HSE06 (relaxed in HSE06) predicts that a substitutional nitrogen impurity (N_O) in amorphous In-Ga-Zn-O of composition In:Ga:Zn = 1:2:1 (at an O site originally bonded to Ga at 1.85 Å, Ga at 1.86 Å, In at 2.22 Å) (remark: a learned potential made the glass; not checked against measurements, and a related check on crystals missed; the RPA puts such levels lower in energy; one site in one model; includes a lasting rearrangement of the glass) has a transition level below conduction band (+1/-1) of 0.99 eV.
HSE06-D3(BJ)//r²SCAN+rVV10 gives the etch step (*Si)2(*SiH)SiBr + HF(g) → (*Si)2SiBrF + *SiH2 (HF breaking the Si-Si dimer bond) on Si(100)-(2×1), with one H on each dimer atom (1.18 nm² cell) (remark: not checked against measurements) an adsorption energy before reaction (negative if bound) of -0.29 eV and a reaction energy (from the separated reactants to the product) of -1.03 eV.